With hybrid DFT (HSE06), we obtain for Sc-site Y in Al₂Sc (No. 194) (1 in 12) a substitution energy of -0.07 eV.

With PET-MAD-S 1.6 (machine-learned potential), we obtain for As substituting for Si (site 6 of 11) in SnSi11 (Pm) (1 in 22) a substitution energy of 0.13 eV.

With DFT (r2SCAN), we obtain for N-site O (next to 3 Mo and 3 V) in Mo₅V₃N₈ (No. 164) (1 in 16) a substitution energy of -1.69 eV.

Calculations on Zn-site Mg (site 3 of 3) in Zn₃Hg₄CdS₈ (No. 156) (1 in 9) with AM05 (remark: doubtful: it includes the strain energy of another functional's geometry) yield a substitution energy of -1.33 eV.

With hybrid DFT (HSE06), we obtain for Ti-site Sc (site 1 of 3) in Ti₅Ge (No. 12) (1 in 30) a substitution energy of 0.19 eV.

With optPBE-vdW, we obtain for Mg-site Sn in Mg₆Si₂N (No. 225) (1 in 48) (remark: doubtful: it includes the strain energy of another functional's geometry) a substitution energy of 1.13 eV.

Calculations on In-site Hg in InS (No. 58) (1 in 16) with MACE-MPA-0+D3(BJ) (machine-learned potential) (remark: doubtful: it relaxed to a cell whose proportions differ from the given one's by over 8%) yield a substitution energy of 0.94 eV.

Calculations on Si-site Be (site 1 of 2) in 4H-SiC (1 in 36) with DFT-PBEsol (remark: doubtful: the cell isn't fully relaxed) yield a substitution energy of 3.71 eV.

With optPBE-vdW, we obtain for Bi-site Cd in BiNb₃ (No. 223) (1 in 8) a substitution energy of 0.89 eV.

Calculations on Ta substituting for Zr in ZrWO4 (I41/amd) (1 in 4) with GAM yield a substitution energy of 3.28 eV.

Calculations on Se-site I (site 1 of 3) in Cd₃Mg₂Se₅ (No. 119) (1 in 25) with mBEEF (remark: doubtful: it includes the strain energy of another functional's geometry) yield a substitution energy of 1.45 eV.

With AM05, we obtain for As-site Sn (site 4 of 4) in AlIn₆P₃As₄ (No. 8) (1 in 12) (remark: doubtful: it includes the strain energy of another functional's geometry) a substitution energy of 0.41 eV.

With PET-OMAD-S (machine-learned potential), we obtain for Zn-site Ag in ZnPd₄Y₂Si₃ (No. 115) (1 in 4) a substitution energy of 0.94 eV.

With PET-OMat-S (machine-learned potential), we obtain for Nb substituting for U in UReB4 (Cmmm) (1 in 4) a substitution energy of 1.66 eV.

Calculations on Lu-site Ca in hexagonal LuH₃ (1 in 6) with PET-MAD-S 1.6 (machine-learned potential) yield a substitution energy of 1.13 eV.

Calculations on Mn-site Ti (site 1 of 5) in CoFeMn₁₄ (No. 123) (1 in 28) with MACE-MPA-0 (machine-learned potential) yield a substitution energy of -0.04 eV.

With BEEF-vdW, we obtain for Mn-site Cu in MnNa₂GeO₄ (No. 7) (1 in 4) (remark: doubtful: it includes the strain energy of another functional's geometry) a substitution energy of 2.67 eV.

Calculations on Sn-site Sb in SnVS₂Se₂ (No. 164) (1 in 4) with r²SCAN+rVV10 (remark: doubtful: it includes the strain energy of another functional's geometry) yield a substitution energy of 1.20 eV.

Calculations on Fe-site Pt in spinel Fe₂MnO₄ (1 in 8) with SCAN+rVV10 (remark: doubtful: it includes the strain energy of another functional's geometry) yield a substitution energy of 2.30 eV.

Calculations on Pd-site Ni (12-fold site) in GaPd₅Mn (No. 123) (1 in 20) with MACE-MPA-0 (machine-learned potential) yield a substitution energy of 0.42 eV.

Calculations on Sn-site As (next to 2 Ge and 2 Sn) in Si₂GeSn (No. 25) (1 in 8) with DFT (r2SCAN) yield a substitution energy of 0.00 eV.

With hybrid DFT (HSE06), we obtain for Ga substituting for B (site 4 of 4) in W3CrB4 (P1) (1 in 16) a substitution energy of 2.81 eV.

With DFT (LDA), we obtain for Si-site B (site 10 of 10) in Sn₂Si₅ (No. 1) (1 in 20) (remark: doubtful) a substitution energy of 0.60 eV.

Calculations on Nb-site Ta in foordite (Nb₂SnO₆) (1 in 8) with OFR2 (remark: doubtful: it includes the strain energy of another functional's geometry) yield a substitution energy of -0.50 eV.